DFT results

According to HSE06@PBE, AlIn2GaO6 (R3) has a theoretical band gap of 3.48 eV.